Calculated properties

* Zn_i in amorphous La2Si2O7, E_F = E_g/2 above the VBM: HSE06 on r²SCAN geometries (remark: not checked against measurements; a learned potential made the glass) minimum-energy charge state q 2 e
* Ir_i in amorphous AlN, E_F = E_g/2 above the VBM: r2SCAN meta-GGA (remark: not checked against measurements; a learned potential made the glass) minimum-energy charge state q 0.00 e
* BAs in F-43m, N on As's site at the As core of the 30° Shockley partial, Burgers vector 1/6⟨112⟩, line along ⟨110⟩, glide plane (111), core structure: glide set, with its core atoms paired along the line, one defect per 13.5 Å of line: HSE06 on r²SCAN geometries (remark: not checked against measurements) thermodynamically stable defect charge state at the core, midgap Fermi level -2 e, most stable charge state in the bulk with the Fermi level at mid-gap 0.00 e
* aluminum nitride (AlN) in P63mc, interstitial O at the threading screw (c-type) dislocation, pure screw, b = [0001] along its own line, minimum-energy core found, single defect in a cell 10.0 Å long along the line: HSE06 on r²SCAN geometries (remark: not checked against measurements) thermodynamically stable defect charge state at the core, midgap Fermi level 0.00 e, most stable charge state in the bulk with the Fermi level at mid-gap 0.00 e, core-site defect level (+2/0) above bulk E_v 2.05 eV, core-site defect level (0/-2) above bulk E_v 3.53 eV, ε(+3/+2) − E_VBM in the bulk 0.32 eV, ε(+2/0) − E_VBM in the bulk 1.78 eV
* interstitial Ag in amorphous SiOCN containing 11% H, E_F = E_g/2 above the VBM: DD-PBE0 on r²SCAN geometries (remark: not checked against measurements; the glass is a bond-switching model) minimum-energy charge state q 1 e
* GaAs in F-43m, Ni on Ga's site at the As core of the perfect 60° dislocation, Burgers vector 1/2⟨110⟩, line along ⟨110⟩, glide plane (111), core structure: glide set, with a 5/7 ring and a single period, one defect per 16.0 Å of line: HSE06 on r²SCAN geometries (remark: not checked against measurements) thermodynamically stable defect charge state at the core, midgap Fermi level -1 e, most stable charge state in the bulk with the Fermi level at mid-gap -1 e, ε(0/-1) − E_VBM in the bulk 0.11 eV, ε(-1/-2) − E_VBM in the bulk 1.26 eV
* indium phosphide (InP) in F-43m, S on P's site at the perfect screw dislocation, Burgers vector 1/2⟨110⟩, line along ⟨110⟩, core structure: glide set, reconstructed with a double period, one defect per 16.7 Å of line: HSE06 on r²SCAN geometries (remark: not checked against measurements) thermodynamically stable defect charge state at the core, midgap Fermi level 1 e, most stable charge state in the bulk with the Fermi level at mid-gap 1 e, core-site defect level (+1/-1) above bulk E_v 1.09 eV
* Mn_i in amorphous Si3N4, E_F = E_g/2 above the VBM: PBEsol on r²SCAN geometries (remark: not checked against measurements; a learned potential made the glass; no lower charge was tried; the guest binds to a flaw of the glass in some cells; this method may prefer other sites) minimum-energy charge state q 0.00 e
* Ir_i in amorphous GeS2, E_F = E_g/2 above the VBM: HSE06 on r²SCAN geometries (remark: not checked against measurements; a learned potential made the glass; no lower charge was tried; the guest binds to a flaw of the glass in some cells) minimum-energy charge state q -1 e
* K_i in amorphous Sc2O3, E_F = E_g/2 above the VBM: HSE06 on r²SCAN geometries (remark: not checked against measurements; a learned potential made the glass) minimum-energy charge state q 1 e
* Co_i in amorphous Na2Si2O5, E_F = E_g/2 above the VBM: DD-PBE0 on r²SCAN geometries (remark: not checked against measurements; a learned potential made the glass) minimum-energy charge state q 2 e
* an extra Y atom in amorphous TiO2, Fermi level at mid-gap: DD-PBE0 on r²SCAN geometries (remark: not checked against measurements; a learned potential made the glass) minimum-energy charge state q 3 e